Simulation summary

orthorhombic titanium monosilicide (space group No. 62), Ru substitutional on Ti by r2SCAN → Ru Bader charge -0.58 e, atomic magnetic moment of ruthenium 0 Bohr magnetons, relaxation volume -3.4 Å^3, closest Ru-Si contact 2.50 Å, closest Ru-Ti contact 3.23 Å
(2×2)-O/Ru(0001) (0.25 ML, hcp hollow), surface Ru atom (bonded to H and 9 Ru, and to Si of the adsorbate; 1.1 Å below the adsorbate-free surface's top heavy atom) beside reacted SiH3(NEt2) (split into C4H11NSi (on O and Ru) and 2 × H (on Ru)), coverage 0.99 per nm² by r²SCAN on r²SCAN+rVV10 geometries (remark: other products may be lower) → ground-state partial charge on Ru from Bader analysis -0.28 e, QTAIM charge of Ru in the presence of the core hole, including the hole's charge -0.57 e